compound	space group	case	theory	remark	result
Ru$_{2}$SiP	P4/mmm	-	DFT (PBEsol)	-	theoretical band-gap energy 0.00 eV
Cd$_{3}$PBrI$_{2}$	Pm	under uniaxial strain of -0.75% in the [010] direction	DFT (PBEsol)	-	theoretical minimum direct band gap 1.193 eV
Y3Sc3PtSi2	P-62m	-	DFT (PBEsol)	-	formation enthalpy -0.77 eV per atom
CaZnN	P4$_{2}$/mmc	-	SevenNet-l3i5 (machine-learned potential)	without LO-TO splitting	highest-frequency Γ mode without LO–TO splitting 558 cm⁻¹
BaCaTi2O6	R3	-	HSE06 hybrid DFT	-	theoretical band-gap energy 5.03 eV
SrMg2H6	P-31m	-2.25% biaxial strain in the (11-20) plane, other dimensions held	rSCAN	-	theoretical minimum direct band gap 3.320 eV
Ca2AuN	R-3m	-	MACE-MPA-0 (machine-learned potential)	-	c$_{44}$ 29.89 GPa; Poisson's ratio ν$_{H}$ in the Hill approximation 0.293; polycrystalline longitudinal elastic wave velocity v$_{l}$ 3.943 km/s; shear sound speed (polycrystalline) 2.135 km/s; Θ$_{D}$ (elastic) 258.4 K
TiWN	P31m	-	r2SCAN meta-GGA	-	theoretical band-gap energy 0.00 eV